Computed values

r2SCAN predicts that a Ga atom (neighbours O at 1.82, 1.87 and 1.94 Å; H at 1.57 Å; nearest metal Ga at 3.14 Å; 1.57 Å from the defect) at an O vacancy holding two H (charge +2; as one H on metal and a hydroxyl; the missing O was bonded to 2 Ga and 1 Zn; nearest metals Ga at 1.9 Å, Ga at 2.2 Å, Zn at 2.6 Å, Ga at 3.0 Å and Ga at 3.6 Å) in amorphous phase of In-Ga-Zn-O with 1:4:1 cation stoichiometry (remark: such values missed their lab check; a learned potential made the glass; the sign means little, as η is near 1) has a quadrupole coupling C_Q of ⁷¹Ga of -23.1 MHz and a field-gradient asymmetry η of 0.90. r2SCAN predicts that a Ga atom (bonded to 4 O; to 5 O without the defect; 3.69 Å from the defect) at interstitial H (charge -1; as H on metal; nearest metals In at 1.9 Å, In at 2.0 Å, Ga at 3.0 Å, Ga at 3.2 Å and In at 3.4 Å) in amorphous In-Ga-Zn oxide (In:Ga:Zn = 2:3:1) (remark: such values missed their lab check; a learned potential made the glass; the structure isn't a minimum in HSE06; usually not the lowest form at this charge) has a quadrupole coupling C_Q of ⁷¹Ga of -17.7 MHz and a field-gradient asymmetry η of 0.60.